[r2SCAN] GaAs (F-43m), F_i at the As-terminated core of the Lomer dislocation, Burgers vector 1/2⟨110⟩, line along ⟨110⟩, glide plane (001), core structure: 5/7 ring, one defect per 16.0 Å of line (remark: this method missed its lab check in Si; the clean dislocation would itself be charged; includes the potential of a charged line, which depends on the cell; the crystal between the cell's cores is strongly sheared): Eb to the dislocation (q = -1, Eb > 0 attractive) = 1.38 eV
[HSE06 on r2SCAN geometries] Si (Fd-3m), interstitial F at the perfect 60° dislocation, Burgers vector 1/2⟨110⟩, line along ⟨110⟩, glide plane (111), core structure: glide set, with a 5/7 ring and its core atoms paired along the line, one defect per 15.4 Å of line (remark: the same calculation in r2SCAN missed its lab check): binding energy to the dislocation (positive = attractive) at a Fermi level 0.23 eV above the VBM = 1.17 eV, binding energy to the dislocation (positive = attractive) at a Fermi level 0.73 eV above the VBM = 1.17 eV
[HSE06 on r2SCAN geometries] SiC (F-43m), phosphorus replacing silicon at the carbon core of the Lomer edge dislocation, Burgers vector 1/2⟨110⟩, line along ⟨110⟩, glide plane (001), core structure: 5/7 ring, one defect per 12.3 Å of line (remark: the same calculation in r2SCAN missed its lab check in Si; the crystal between the cell's cores is strongly sheared): Eb to the dislocation (q = +1, Eb > 0 attractive) = 0.69 eV
[HSE06 on r2SCAN geometries] InP (F-43m), Be_In at the perfect screw dislocation, Burgers vector 1/2⟨110⟩, line along ⟨110⟩, core structure: glide set, reconstructed with a double period, one defect per 16.7 Å of line (remark: the same calculation in r2SCAN missed its lab check in Si): binding energy to the dislocation (positive = attractive) at a Fermi level 0.55 eV above the VBM = 1.09 eV, binding energy to the dislocation (positive = attractive) at a Fermi level 1.25 eV above the VBM = 0.22 eV